Calculations on orthorhombic LiSi2N3 (space group Cmc21) with r2SCAN yield an electronic permittivity by r2SCAN of 4.02.

Calculations on tetragonal Li2BaSiS4 (space group I-42m) with r2SCAN yield an electronic permittivity by r2SCAN of 4.27.

With r2SCAN, we obtain for tetragonal BaTe3 (space group P-421m) an electronic permittivity by r2SCAN of 11.27.

With r2SCAN, we obtain for hexagonal Zn3WN4 (space group P63mc) an electronic permittivity by r2SCAN of 6.22.

With r2SCAN, we obtain for trigonal Cs2O (space group P-3m1) an electronic permittivity by r2SCAN of 4.09.

With r2SCAN, we obtain for trigonal CaTa2O6 (space group P-3) an electronic permittivity by r2SCAN of 3.94.

Calculations on LiZnAs (space group P63mc) with r2SCAN yield an electronic permittivity by r2SCAN of 11.61.

With r2SCAN, we obtain for tetragonal Cs2CdI2Cl2 (space group I4/mmm) an electronic permittivity by r2SCAN of 3.27.

Calculations on rhombohedral LiNbWO6 (space group R3) with r2SCAN yield an electronic permittivity by r2SCAN of 5.21.

Calculations on tetragonal (H3O)ReO4 (space group P41) with r2SCAN yield an electronic permittivity by r2SCAN of 2.80.

Calculations on monoclinic CsGeICl2 (space group Cm) with r2SCAN yield an electronic permittivity by r2SCAN of 5.52.

Calculations on rhombohedral NaGeBr3 (space group R-3) with r2SCAN yield an electronic permittivity by r2SCAN of 3.47.

Calculations on trigonal Mg3In2N4 (space group P-3m1) with r2SCAN yield an electronic permittivity by r2SCAN of 7.00.

Calculations on La3NS3 (space group Pnma) with r2SCAN yield an electronic permittivity by r2SCAN of 6.39.

Calculations on rhombohedral Sr2BiSbO6 (space group R-3) with r2SCAN yield an electronic permittivity by r2SCAN of 4.60.

With r2SCAN, we obtain for rhombohedral BaSrNI (space group R-3m) an electronic permittivity by r2SCAN of 5.32.

With r2SCAN, we obtain for orthorhombic Tl8B2Se6BrCl (space group Amm2) an electronic permittivity by r2SCAN of 6.24.

Calculations on orthorhombic InSe (space group Pnnm) with r2SCAN yield an electronic permittivity by r2SCAN of 10.73. Experiment gives InSe (phase not stated) an electronic permittivity of 4.9 (along c).

With r2SCAN, we obtain for tetragonal Ba3Sc2H2O5 (space group I4/mmm) an electronic permittivity by r2SCAN of 4.13.

Calculations on rhombohedral Ba7HfSn6O21 (space group R-3) with r2SCAN yield an electronic permittivity by r2SCAN of 4.27.

Calculations on monoclinic LiBiO2 (space group P2/c) with r2SCAN yield an electronic permittivity by r2SCAN of 4.56.

Calculations on orthorhombic GaSnO(BO3) (space group Pnma) with r2SCAN yield an electronic permittivity by r2SCAN of 4.09.

Calculations on orthorhombic CaCuScS3 (space group Cmcm) with r2SCAN yield an electronic permittivity by r2SCAN of 7.20.

Calculations on CaZrO3 (space group R3c) with r2SCAN yield an electronic permittivity by r2SCAN of 4.14.